Simulation summary

| crystal | system | method | remark | initial-state O 1s binding-energy shift (relative to its element's mean in the defect-free film) [eV] | initial-state O 1s binding-energy shift (relative to the same atom without the defect) [eV] |
|---|---|---|---|---|---|
| a-InGaZnO4 model prepared by cooling at 270 K/ps | O atom (bonded to 2 Ga and 1 Zn; 3.09 Å from the defect) at interstitial H (charge -1; as H on metal; nearest metals Ga at 1.5 Å, Zn at 2.5 Å, In at 2.6 Å, Zn at 2.9 Å and In at 3.3 Å) | r2SCAN meta-GGA | not checked against measurements; a learned potential made the glass; usually not the lowest form at this charge; without the cell's charged background, about 0.2 eV higher per unit of positive charge; with the core hole its sign may differ | 0.10 | 0.08 |